compound, symmetry, theory, formation enthalpy [eV atom⁻¹], lab value
In3KBr4, #160, r2SCAN+rVV10, -1.0, -
BaAs3, #12, r2SCAN, -0.8, -
LiV2F6, P42/mnm, r2SCAN+U+rVV10, -3.2, -
FeNiY2O6, #14, r2SCAN+U, -2.7, -
TlMnO4, Pnma, r2SCAN, -1.2, -
V2CN, #123, r2SCAN, -0.9, -
Mn3Co6Ge2Si, P-3m1, r2SCAN, -0.3, -
Cs2Fe2O3Se, Pma2, r2SCAN, -1.6, -
BiAcRa2O6, #225, PBEsol, -2.3, -
Cd2FeOCl5, P2/m, r2SCAN+U, -1.3, -
BPS4, I222, r2SCANh, -0.4, -
BiV15, #202, PBEsol, 0.0, -
potassium hexafluoroiridate(IV) (K2IrF6), #164, PBE, -2.2, -
strontium zinc tungstate (Sr2ZnWO6), #12, HSEsol, -2.6, -
Cu2LuGdSe4, #10, r2SCAN+rVV10, -1.4, -
RbBa2F5, C2/c, r2SCAN, -3.8, -
TlSe-type GaInTe2, -, r2SCAN+rVV10, -0.3, -
fluorite-type zirconium dihydride, -, PBE, -0.6, "ZrH2 (I4/mmm): formation enthalpy -40.4 kcal/mol (single crystal, 298.15 K)"
PH5F4, #8, r2SCAN+D4, -1.3, -
Bi2Mg2LiNa, #164, r2SCAN, -0.5, -
BeNi3Sc, #221, r2SCAN, -0.2, -
Mn2NiBe3, P63/mmc, PBE, -0.3, -
GaNaCs2F6, #225, PBEsol, -2.8, -
thortveitite (scandium disilicate), #12, r2SCAN0, -3.5, -